Computed values

[one-shot HSE06 on r2SCAN+rVV10 orbitals and geometries] freestanding (-111)-oriented monoclinic HfO2 (P21/c) thin film with a thickness of 3 cation layers, in-plane lattice constants optimized, areas taken before relaxation, unpassivated (remark: not checked against measurements; the k-mesh can miss a band edge): IP (average of both sides) = 7.66 eV, χ (mean of both faces) = 2.07 eV, calculated E_g (counting any surface states) = 5.59 eV
[one-shot HSE06 on r2SCAN+rVV10 orbitals and geometries] free-standing (201) slab of antipolar orthorhombic (Pbca) ZrO2 with 3 cation layers, clean slab, indexed to a 10.1 × 5.3 × 5.1 Å bulk cell (remark: not checked against measurements; the film left that phase as it relaxed, and what it became depends on the search; the k-mesh can miss a band edge): IP (average of both sides) = 7.57 eV, χ (mean of both faces) = 2.13 eV, calculated E_g (counting any surface states) = 5.44 eV